compound  space group  case  functional  remark  result  observed
B1 lead sulphide  -  -  r²SCAN  -  calculated band gap E_g 0.8 eV  band gap = 0.42 eV (NaCl type)
iron nickel boride FeNiB2  Pmn21  (010) slab, t_film = 5.1 Å  PBEsol  doubtful  DOS within ~0.2 eV of E_F 0.795 states/eV per atom  -
magnesium metavanadate  Amm2  N at the O position (N_O) (1-fold site), 1/24 substitution  LDA  -  total spin magnetic moment of the cell 1 μ_B; highest spin magnetic moment among all atomic sites 0.796 μ_B  -
CSi3  P3m1  neutral C interstitial, 36-atom cell  PBEsol  -  DOS within ~0.4 eV of E_F 0.229 states/eV per atom  -
ZnAl2 intermetallic  P-3m1  (10-10) slab, t_film = 14.5 Å  r2SCAN+D4  doubtful: it includes the strain energy of another functional's geometry  surface energy γ 1.1 J m-2  -
ordered Sn0.5Ge0.5Bi2Te4  C2/m  sheet, 1 monolayer  PET-OMAD-S (machine-learned potential)  doubtful: it includes the strain energy of another functional's geometry  formation enthalpy -0.2 eV per atom  -
ordered Sc0.6In0.4N  Immm  (010) slab, t_film = 6.9 Å  PBEsol  -  calculated min. direct gap 0.845 eV  -
ruthenium tribromide  P63/mcm  neutral Ru monovacancy (VRu), simulation box of 24 atoms  PBE+D3(BJ)  -  average outward relaxation of the first-neighbor shell around the defect -0.055 Å; maximum displacement of a host atom from its unrelaxed position 0.250 Å  -
Cd6Se5S  P31m  -  PET-OMAD-S (machine-learned potential)  -  Debye temperature (elastic) 180.2 K  -
palladium nickel silicide PdNiSi2  Pmn21  -  PBE  -  formation enthalpy -0.4 eV per atom  -
indium aluminum nitride In5AlN6  R3  neutral In monovacancy (VIn) (site 1 of 3), 24-atom host supercell, chemical potentials taken from the elemental phases  r²SCAN  doubtful: it includes the strain energy of another functional's geometry  formation energy 6.2 eV  -
antimony tritelluride  -  sheet, in-plane strain ε_xx = ε_yy = -0.5%  r²SCAN  -  E_vac − E_CBM 3.9 eV  -
ordered Ga0.8Al0.2Sb  Imm2  -  PET-MAD-S 1.6 (machine-learned potential)  -  shear modulus (VRH average) 27.68 GPa; aggregate Young's modulus Y (VRH) 69.93 GPa; ν_VRH 0.263; empirical-model Hv 4.180 GPa; longitudinal sound velocity v_l (polycrystalline) 4.056 km/s; transverse acoustic velocity v_T in polycrystalline form 2.301 km/s  -
Ag2CO3  P63/mmc  -  HSE03  -  calculated band gap E_g 2.1 eV  Ag2CO3 (monoclinic, P21/m): band gap = 2.5 eV
Na4TeO5  P-1  -  MACE-MPA-0 (machine-learned potential)  -  formation enthalpy -1.7 eV per atom  -
Pb2SeTe  R-3m  (11-20) surface, 6.7 Å film  PET-OMAD-S (machine-learned potential)  -  surface energy γ 0.6 J m-2  -
Cd3ZnS4  P-43m  neutral S vacancy, 32-atom cell  PBE+D3(BJ)  -  calculated maximum bandgap in the neighbourhood of the Fermi energy 1.948 eV; calculated electronic gap between occupied and empty levels 1.948 eV  -
strontium silver cobalt arsenide SrAgCoAs2  P4/nmm  (100) slab, t_film = 8.7 Å  PBE  -  DOS within ~0.2 eV of E_F 0.688 states/eV per atom  -
Li2TiSiO5  P4/nmm  -  r²SCAN  -  calculated band gap E_g 3.8 eV  -
HfNbO4  P-4m2  In substituting for Nb, 1 in 4  PBE  -  DOS within ~0.4 eV of E_F 0.226 states/eV per atom  -
ordered LiGa0.5Al0.5Te2  I-4  neutral Al monovacancy (VAl), simulation box of 32 atoms  PBE  -  average outward relaxation of the first-neighbor shell around the defect -0.310 Å; maximum displacement of a host atom from its unrelaxed position 2.740 Å  -
TiSSe  P63mc  sheet, 2 layers  PBE+D3(BJ)  -  calculated min. direct gap 0.668 eV  -
ordered W0.75Mo0.25Te2  Pm  Sb at the Te position (SbTe) (site 8 of 8), 1/16 substitution  LDA  -  DOS within ~0.4 eV of E_F 0.311 states/eV per atom  -
ordered TaSe1.5Te0.5  P3m1  As at the Se position (AsSe) (site 2 of 6), 1/18 substitution  PBE+D3(BJ)  -  substitution energy 1.0 eV  -